SrBaSb2O6 [Cm, No. 8] was studied in LAK (remark: doubtful), where its direction-averaged hole mass mh (harmonic mean) equals 0.752 m_0. Within r2SCAN, Au2Cr [Pnma, No. 62] is found to have a D(E) averaged from about 0.4 eV below to about 0.4 eV above EF of 0.490 states/eV per atom and a maximum spin magnetic moment on a single atom of 3.798 Bohr magnetons. Within r²SCAN+rVV10, VMnSe3 [P21/m, No. 11] is found to have a mean atomic volume of 20.3 A^3/atom. Within r2SCAN, EuLi2GeS4 [I-42m, No. 121] (biaxially strained by -0.75% in the (100) plane) is found to have a net magnetization of 0.88 μB per atom. Within revTPSS, VTiGe4 [F222, No. 22] is found to have a theoretical band-gap energy of 0.00 eV. Within HISS, Sn4Co [P4/nbm, No. 125] (remark: doubtful) is found to have a D(E) averaged from about 0.2 eV below to about 0.2 eV above EF of 0.283 states/eV per atom. high-pressure clinoenstatite (MgSiO3) [C2/c] (+2% biaxial strain in the (100) plane, other dimensions held) was studied in DD-RSH-CAM, where its theoretical minimum vertical band gap equals 8.772 eV and its 50th-percentile optical transition energy equals 17.05 eV. Experimentally, unstrained MgSiO3 (enstatite, Pbca) has a band gap of 8.8 eV (300 K, normal-incidence specular reflectance). Within rMS-RPBEl, InRh2Mn [P4/mmm, No. 123] (biaxially strained by -1% in the (001) plane) is found to have a D(E) averaged from about 0.2 eV below to about 0.2 eV above EF of 0.638 states/eV per atom, a ⟨vF⟩ of 2.815 10⁵ m/s, a spin polarization near the Fermi level of 65.69 % and a maximum spin magnetic moment on a single atom of 3.872 Bohr magnetons. L12 GaFe3 (under uniaxial strain of +1.5% in the [111] direction, other dimensions fixed) was studied in PBEsol, where its net magnetization equals 1.73 μB per atom. IrLa6O12 [R-3, No. 148] (biaxially strained by +3% in the (0001) plane) was studied in LDA, where its maximum spin magnetic moment on a single atom equals 1.129 Bohr magnetons, its energy relative to the unstrained structure equals 19.16 meV/atom and its mean in-plane stress σ∥ (positive = tensile) equals 6.464 GPa. Within r²SCAN+rVV10, Si7C6Ge [R3m, No. 160] (at p = 2 GPa) is found to have a volume change of -4.559 %. Within PET-OMAD-S (machine-learned potential), In7AsSb6 [I-4m2, No. 119] is found to have a lowest Γ-point phonon frequency excluding acoustic modes (imaginary reported as negative) of 28.81 cm⁻¹.